DFT-PBEsol predicts that substitutional Se on the O site (SeO) in α-alumina (R-3c) (q = +4, off-site relaxation to a geometry resembling Se_i + neighboring vacancy) has a distance from Se to Al (the 2nd nearest Al among the neighbors of Se and of its starting site) of 2.81 Å, a stretching force constant between Se and Al (the 2nd nearest Al among the neighbors of Se and of its starting site) of 2.7 eV/Å², a distance from Se to Al (the 3rd nearest Al among the neighbors of Se and of its starting site) of 2.93 Å, a stretching force constant between Se and Al (the 3rd nearest Al among the neighbors of Se and of its starting site) of 1.3 eV/Å², a distance from Se to Al (the 4th nearest Al among the neighbors of Se and of its starting site) of 3.17 Å and a stretching force constant between Se and Al (the 4th nearest Al among the neighbors of Se and of its starting site) of 0.7 eV/Å².